Computed values

r2SCAN+rVV10 predicts that CsRuBr6 in F-43m has a mean Bader effective charge Q<sub>B</sub> of Cs of 0.85 e, a mean Bader effective charge Q<sub>B</sub> of Ru of 1.22 e and a mean Bader effective charge Q<sub>B</sub> of Br of -0.35 e.

r2SCAN+rVV10 gives Cd<sub>4</sub>TeSe<sub>3</sub> in Pmm2 a mean Bader effective charge Q<sub>B</sub> of Cd of 0.76 e, a mean Bader effective charge Q<sub>B</sub> of Te of -0.61 e and a mean Bader effective charge Q<sub>B</sub> of Se of -0.81 e.

r2SCAN gives Na2RhF5 in Cmcm a mean Bader effective charge Q<sub>B</sub> of Na of 0.91 e, a mean Bader effective charge Q<sub>B</sub> of Rh of 1.69 e and a mean Bader effective charge Q<sub>B</sub> of F of -0.70 e.

r2SCAN+rVV10 predicts that ZnLaFrTe<sub>3</sub> in Cmcm has a mean Bader effective charge Q<sub>B</sub> of Fr of 0.79 e, a mean Bader effective charge Q<sub>B</sub> of La of 1.75 e, a mean Bader effective charge Q<sub>B</sub> of Zn of 0.53 e and a mean Bader effective charge Q<sub>B</sub> of Te of -1.02 e.

r2SCAN gives CsSiF<sub>5</sub> in Imm2 a mean Bader effective charge Q<sub>B</sub> of Cs of 0.97 e, a mean Bader effective charge Q<sub>B</sub> of Si of 3.40 e and a mean Bader effective charge Q<sub>B</sub> of F of -0.87 e.

r2SCAN+U gives W<sub>3</sub>Ba<sub>2</sub>O<sub>10</sub> in C2/m a mean Bader effective charge Q<sub>B</sub> of Ba of 1.66 e, a mean Bader effective charge Q<sub>B</sub> of W of 2.96 e and a mean Bader effective charge Q<sub>B</sub> of O of -1.22 e.

r2SCAN+U gives FeAgF<sub>5</sub> in C2/c a mean Bader effective charge Q<sub>B</sub> of Ag of 1.29 e, a mean Bader effective charge Q<sub>B</sub> of Fe of 2.16 e and a mean Bader effective charge Q<sub>B</sub> of F of -0.69 e.

r2SCAN+U predicts that PuCaF<sub>6</sub> in R-3m has a mean Bader effective charge Q<sub>B</sub> of Ca of 1.72 e, a mean Bader effective charge Q<sub>B</sub> of Pu of 2.80 e and a mean Bader effective charge Q<sub>B</sub> of F of -0.75 e.

r2SCAN+rVV10 gives LaIBrF in R3m a mean Bader effective charge Q<sub>B</sub> of La of 2.11 e, a mean Bader effective charge Q<sub>B</sub> of I of -0.61 e, a mean Bader effective charge Q<sub>B</sub> of Br of -0.68 e and a mean Bader effective charge Q<sub>B</sub> of F of -0.82 e.

r2SCAN gives Rh<sub>4</sub>Hf<sub>3</sub>Sc in Pmmm a mean Bader effective charge Q<sub>B</sub> of Sc of 1.58 e, a mean Bader effective charge Q<sub>B</sub> of Hf of 1.62 e and a mean Bader effective charge Q<sub>B</sub> of Rh of -1.61 e.

r2SCAN+U predicts that Fe<sub>6</sub>MnBa<sub>7</sub>F<sub>34</sub> in C2/m has a mean Bader effective charge Q<sub>B</sub> of Ba of 1.76 e, a mean Bader effective charge Q<sub>B</sub> of Mn of 1.67 e, a mean Bader effective charge Q<sub>B</sub> of Fe of 2.13 e and a mean Bader effective charge Q<sub>B</sub> of F of -0.79 e.

r2SCAN predicts that NaNO in P2<sub>1</sub>/c has a mean Bader effective charge Q<sub>B</sub> of Na of 0.89 e, a mean Bader effective charge Q<sub>B</sub> of N of -0.04 e and a mean Bader effective charge Q<sub>B</sub> of O of -0.84 e.